NH₂/NH-terminated amorphous Si₃N₄ (4.3 NH₂/nm², 4.3 NH/nm²), reaction N-H* + Ru(cymene)(chd) → N-Ru(cymene)(chd·H)* (Ru(cymene)(chd) = (1,3-cyclohexadiene)(p-cymene)ruthenium), supercell area 1.16 nm², p_gas = 10 Pa
functional: transition-state theory on rev-vdW-DF2//r2SCAN+rVV10
remark: this method missed its lab check on sticking probabilities; a lower path may exist; crowded by its periodic images; its edge-sharing tetrahedra may be unusually reactive; one patch of a glass that a learned potential made; the slab has a lower form
Arrhenius activation energy of the reaction from the adsorbed state (250 °C): 1.47 eV
log10 of the rate constant of the reaction from the adsorbed state in s⁻¹ (250 °C): -0.6
log10 of the reverse rate constant in s⁻¹ (250 °C): 7.4
log10 of the forward rate per site in s⁻¹, ignoring the reverse reaction (250 °C): -7.3

a-SiO₂ with a surface OH coverage of 4.1 per nm², reaction O-H* + HfCp(NMe2)3 → O-Hf(C5H5)(NMe2)2* + HNMe2 (HfCp(NMe2)3 = (cyclopentadienyl)tris(dimethylamido)hafnium) at a full inhibitor layer of benzotriazole (bound by benzotriazole + OH* → C6H4N3* + H2O; 2.1 per nm²), less one molecule per cell,, supercell area 1.45 nm², p_gas = 10 Pa
functional: transition-state theory on optB88-vdW//r2SCAN+rVV10
remark: not checked against measurements; from a constrained structure, not a true saddle; one patch of a glass that a learned potential made; the reference layer relaxed to a lower form; the slab has a lower form; with estimated vibrations
Arrhenius activation energy of the reaction from the adsorbed state (250 °C): 0.10 eV
log10 of the rate constant of the reaction from the adsorbed state in s⁻¹ (250 °C): 9.3
log10 of the reverse rate constant in s⁻¹ (250 °C): 6.6
log10 of the reaction probability per collision (250 °C): 0.0

bare Ru(0001), reaction RuCpEt(CO)2 → C9H9O2Ru* + H* (by C-H scission; RuCpEt(CO)2 = dicarbonyl(cyclopentadienyl)(ethyl)ruthenium) at a full inhibitor layer of butanethiol (bound by BuSH → C4H9S* + ½ H2; 5.7 per nm²), less one molecule per cell,, 1.57 nm² cell, gas at 10 Pa
functional: transition-state theory on optB88-vdW//r2SCAN+rVV10
remark: not checked against measurements; an unconfirmed saddle; with estimated vibrations
Arrhenius activation energy of the reaction from the adsorbed state (250 °C): 1.42 eV
log10 of the rate constant of the reaction from the adsorbed state in s⁻¹ (250 °C): -2.7
log10 of the reverse rate constant in s⁻¹ (250 °C): 6.0
log10 of the reaction probability per collision (250 °C): -13.9

a-Al₂O₃ with a surface OH coverage of 7.2 per nm², reaction [C2H3O2]* + Mo(C6H6)2 → [C2H3O2]Mo(C6H6)* + C6H6 at a full inhibitor layer of acetic acid (bound by AcOH + OH* → C2H3O2* + H2O; 5.4 per nm²), less one molecule per cell,, supercell area 1.11 nm², p_gas = 10 Pa
functional: transition-state theory on rev-vdW-DF2//r2SCAN+rVV10
remark: not checked against measurements; a lower path may exist; from a constrained structure, not a true saddle; one patch of a glass that a learned potential made; the constraint may raise the top; the reference layer relaxed to a lower form; the slab has a lower form; the true top may be higher; with estimated vibrations
Arrhenius activation energy of the reaction from the adsorbed state (250 °C): 2.34 eV
log10 of the rate constant of the reaction from the adsorbed state in s⁻¹ (250 °C): -10.8

clean W(110) surface, reaction Ta(NtBu)(NMe2)3 → Ta(NtBu)(NMe2)2* + NMe2* (Ta(NtBu)(NMe2)3 = (tert-butylimido)tris(dimethylamido)tantalum) at a full inhibitor layer of aniline (bound by aniline → C6H6N* + ½ H2; 2.0 per nm²), less one molecule per cell,, supercell area 1.48 nm², p_gas = 10 Pa
functional: transition-state theory on optB88-vdW//r2SCAN+rVV10
remark: not checked against measurements; an unconfirmed saddle; with estimated vibrations
Arrhenius activation energy of the reaction from the adsorbed state (250 °C): 0.24 eV
log10 of the rate constant of the reaction from the adsorbed state in s⁻¹ (250 °C): 10.8
log10 of the reverse rate constant in s⁻¹ (250 °C): 11.6
log10 of the forward rate per site in s⁻¹, ignoring the reverse reaction (250 °C): 4.1

clean TiN(100), reaction [C2H3O2]* + WF6 → F* + [C2H3O2]WF5* at a full inhibitor layer of acetic acid (bound by AcOH → C2H3O2* + ½ H2; 5.6 per nm²), less one molecule per cell,, supercell area 1.78 nm², p_gas = 10 Pa
functional: transition-state theory on rev-vdW-DF2//r2SCAN+rVV10
remark: not checked against measurements; from a constrained structure, not a true saddle; with estimated vibrations
Arrhenius activation energy of the reaction from the adsorbed state (400 °C): 1.96 eV
log10 of the rate constant of the reaction from the adsorbed state in s⁻¹ (400 °C): -1.4
log10 of the forward rate per site in s⁻¹, ignoring the reverse reaction (400 °C): -1.8